Task: estimate the r2SCAN+rVV10 result for monoclinic Cs$_2$ZnSnS$_4$ in C2/c.
Answer: magnetization M 0.0 μ_B/atom

Task: estimate the r²SCAN result for rhombohedral Mg$_4$Al$_3$O in R-3m.
Answer: magnetization M 0.0 μ_B/atom